Compound	Symmetry	Case	experiment	Functional	Remark	Result
vacuum-separated Hf<sub>0.5</sub>Zr<sub>0.5</sub>O<sub>2</sub> (101) slab containing 8 cation planes and constructed from the non-centrosymmetric orthorhombic structure (space group Pca2_1)	-	polar axis c, Hf and Zr in alternate planes, with 1 × (OH⁻ added on the positive face and H⁺ added on the negative face) per 37 Å² cell	-	LDA on r²SCAN+rVV10 geometries	not checked against measurements	surface energy γ (mean of both faces, relative to the crystal and free H2O at 0 K) 1.36 J/m²; formation energy relative to monoclinic P21/c bulk and gas-phase H<sub>2</sub>O at 0 K 432.5 meV per cation; energy of the parent bulk crystal relative to the bulk monoclinic (P21/c) phase 43.3 meV per cation; E<sub>ads</sub> per charge pair put on the faces of the bare film by taking up H<sub>2</sub>O (negative if favourable) -3.217 eV
isolated ZrO<sub>2</sub>(111) slab of 5 cation planes built from the cubic P-43m phase	-	at -1.5% biaxial strain, bare, held to its symmetry	-	LDA on r²SCAN+rVV10 geometries	not checked against measurements; keeps its phase only while its symmetry is held	surface energy γ (mean of both faces, relative to the equally strained crystal) 1.25 J/m²; energy relative to the unstrained bulk monoclinic (P21/c) phase 401.4 meV per cation; vacuum level difference between the polar faces (positive minus negative) -0.07 eV
free-standing α-Ga<sub>2</sub>O<sub>3</sub>(01-12) slab (corundum, R-3c) with 3 cation layers	-	indexed on a 5.0 × 5.0 × 13.4 Å cell, bare	-	PBEsol on r²SCAN+rVV10 geometries	not checked against measurements	surface energy γ (mean of both faces) 1.49 J/m²; energy relative to the bulk β (C2/m) phase 850.8 meV per cation; energy of the crystal that it was cut from relative to the bulk β (C2/m) phase 24.7 meV per cation; size of the vacuum-level shift from one face to the other 1.28 eV
free-standing (112) slab of tetragonal (P42/nmc) HfO<sub>2</sub> with 6 cation layers	-	indexed on a 3.6 × 3.6 × 5.2 Å cell, bare, held to its symmetry	-	r²SCAN on r²SCAN+rVV10 geometries	not checked against measurements; keeps its phase only while its symmetry is held	surface energy γ (mean of both faces) 1.83 J/m²; relative energy ΔE referenced to monoclinic P21/c bulk 839.4 meV per cation; size of the vacuum-level shift from one face to the other 0.00 eV
Ti (01-19)	P6<sub>3</sub>/mmc, No. 194	unreconstructed, vicinal to (0001)	Ti (Im-3m): mean surface energy = 1.7 J/m² (high temperature, near melting point)	LDA on rescaled PBEsol geometries	not checked against measurements	surface energy γ 2.32 J/m²
Rh<sub>2</sub>Si (rhodium silicide)	Pnma, No. 62	(0 0 1) face, outer planes as cut: Rh/Rh/Si/Rh at depths of 0.0/0.8/1.5/1.7 Å, axes: 5.5 × 3.9 × 7.4 Å	-	RPBE//rev-vdW-DF2	not checked against measurements	surface energy γ (at mid-range chemical potentials) 2.34 J/m²
WSi<sub>2</sub> (tungsten silicide)	-	(2 2 -1) free surface, C11b structure, unreconstructed, vicinal to (110), lowest-energy edge termination in PBEsol at midway chemical potentials, whose least coordinated atom is Si with 5 neighbours, with 1 more Si atom per period than the crystal and its terraces would have	-	LDA on rescaled PBEsol geometries	not checked against measurements	surface energy γ (chemical potentials midway between the pure elements' limits) 2.57 J/m²
intermetallic VAl<sub>3</sub> (1 0 1)	I4/mmm, No. 139	outer planes as cut: Al/Al/Al/V at depths of 0.0/0.9/1.7/2.6 Å, axes: 3.8 × 3.8 × 8.3 Å	-	RPBE//rev-vdW-DF2	not checked against measurements	surface energy γ (at mid-range chemical potentials) 1.56 J/m²
HfSi	Pnma	(201) surface, outer planes as cut: Hf/HfSi/Si/Si at depths of 0.0/0.6/1.2/1.5 Å, axes: 6.9 × 3.8 × 5.2 Å	-	RPBE//rev-vdW-DF2	not checked against measurements	surface energy γ 2.11 J/m²
unsupported 4-cation-layer slab model of the rutile (P42/mnm) TiO<sub>2</sub> (110) surface	-	2×1 cell, with 1 NH3 taken up on each face per 38 Å² cell	-	HSE06 on r²SCAN+rVV10 geometries	not checked against measurements	surface energy γ (mean of both faces, relative to the crystal and free NH3 at 0 K) 0.10 J/m²; E<sub>ads</sub> per NH<sub>3</sub> on the clean slab (negative if exothermic) -0.898 eV
free-standing (100) film of 2 cation layers cut from body-centred tetragonal (P42/mnm) GaN	-	indexed on a 5.5 × 5.5 × 3.2 Å cell, bare	-	LDA on r²SCAN+rVV10 geometries	not checked against measurements	surface energy γ (mean of both faces) 1.18 J/m²; relative energy (bulk P63mc wurtzite taken as zero) 764.3 meV per cation; energy of the crystal that it was cut from relative to the bulk wurtzite (P63mc) phase 124.9 meV per cation; size of the vacuum-level shift from one face to the other 0.00 eV
free-standing (01-11) film of 6 cation layers cut from hexagonal (P-3m1) La2O3	-	indexed on a 3.9 × 3.9 × 6.1 Å cell, 2×1 cell, with 1 NH3 taken up on each face per 55 Å² cell	-	LDA on r²SCAN+rVV10 geometries	not checked against measurements	surface energy γ (mean of both faces, relative to the crystal and free NH3 at 0 K) 0.60 J/m²; energy relative to the bulk hexagonal (P-3m1) phase and free NH3 at 0 K 172.3 meV per cation; E<sub>ads</sub> per NH<sub>3</sub> on the clean slab (negative if exothermic) -0.854 eV